LDA gives Si substituting for S (Si_{S}) (site 2 of 3) in Ag3PS4 [Pmn21] (1 out of 16) (remark: doubtful: it includes the strain energy of another functional's geometry) a substitution energy of 1.84 eV.
LDA gives S substituting for P (S_{P}) in W3P [C2] (1 out of 8) (remark: doubtful: it includes the strain energy of another functional's geometry) a substitution energy of 1.09 eV.